Simulation summary

formula; space group; case; method; remark; result
alpha-alumina; R-3c, No. 167; Al-site vacancy, charge +3, spin 2, about C1 symmetry, nucleus: O with 4 Al at 1.88 to 2.03 Å, 2.47 Å from the atom with the most spin; DD-PBE0 on HSE06 geometries; "a lower, rearranged state exists; the state is in doubt; the ground state is unsure"; "¹⁷O A_iso -6.15 MHz; electron–nuclear dipolar coupling constant T for ¹⁷O (A∥ = A_iso + 2T) -6.21 MHz; nuclear quadrupole coupling constant of ¹⁷O -1.00 MHz; net unpaired spin inside the atomic Voronoi polyhedron 0.140 electrons"
quartz (silica); P3₂21, No. 154; Zr–vacancy defect pair (Zr_Si–V_Si), charge -1, spin 1/2, about C1 symmetry, nucleus: O with 1 O at 1.32 Å and 1 Si at 1.71 Å, 1.32 Å from the atom with the most spin; PBEsol on HSE06 geometries; -; "¹⁷O A_iso -12.0 MHz; electron–nuclear dipolar coupling constant T for ¹⁷O (A∥ = A_iso + 2T) -55.2 MHz; nuclear quadrupole coupling constant of ¹⁷O -12.7 MHz; net unpaired spin inside the atomic Voronoi polyhedron 0.316 electrons"
monoclinic ZrO2; P21/c; interstitial O, charge +1, spin 1/2, about C1 symmetry, nucleus: O with 1 O at 1.36 Å and 3 Zr at 2.20 to 2.38 Å, 1.36 Å from the atom with the most spin; HSE06; this charge is never the stable one; "¹⁷O A_iso -20.3 MHz; electron–nuclear dipolar coupling constant T for ¹⁷O (A∥ = A_iso + 2T) -34.6 MHz; nuclear quadrupole coupling constant of ¹⁷O -15.5 MHz; η_EFG 0.30; net unpaired spin inside the atomic Voronoi polyhedron 0.172 electrons; s-projected spin magnetization within the atom's PAW sphere 0.003 electrons"
monoclinic HfO2; P21/c; interstitial Au, charge +2, spin 1/2, about Ci symmetry, nucleus: O with 3 Hf at 2.03 to 2.14 Å, 4.75 Å from the atom with the most spin, mean of 2 alike; DD-PBE0 on HSE06 geometries; this charge is never the stable one; "¹⁷O A_iso -2.50 MHz; electron–nuclear dipolar coupling constant T for ¹⁷O (A∥ = A_iso + 2T) -1.20 MHz; nuclear quadrupole coupling constant of ¹⁷O 0.68 MHz; net unpaired spin inside the atomic Voronoi polyhedron 0.007 electrons"
wurtzite ZnO; P63mc; interstitial N, charge +1, spin 1, about Cs symmetry, nucleus: O with 1 N at 1.25 Å and 2 Zn at 2.11 to 2.13 Å, 1.25 Å from the atom with the most spin; DD-PBE0 on HSE06 geometries; -; "¹⁷O A_iso -25.7 MHz; electron–nuclear dipolar coupling constant T for ¹⁷O (A∥ = A_iso + 2T) 26.8 MHz; nuclear quadrupole coupling constant of ¹⁷O -6.89 MHz; net unpaired spin inside the atomic Voronoi polyhedron 0.574 electrons"